DFT results

Within ωB97M-V//ωB97X-D3(BJ), the gas-phase dissociation GaMe(CF3)⁺ → Ga(CF3)⁺ + CH3 (remark: not checked against measurements) is found to have a dissociation energy D_0 of 2.80 eV.
the gas-phase dissociation Mo(OMe)⁺ → Mo + OCH3⁺ (rearranged) was studied in ωB97M-V//ωB97X-D3(BJ) (remark: not checked against measurements), where its dissociation energy D_0 equals 3.08 eV.
the gas-phase dissociation GeMe(SiH3)⁺ → Ge(SiH3) + CH3⁺ was studied in ωB97M-V//ωB97X-D3(BJ) (remark: not checked against measurements), where its dissociation energy D_0 equals 4.71 eV.
Within ωB97M-V//ωB97X-D3(BJ), the gas-phase dissociation InMe2⁻ → InMe⁻ + CH3 (remark: not checked against measurements) is found to have a dissociation energy D_0 of 2.24 eV.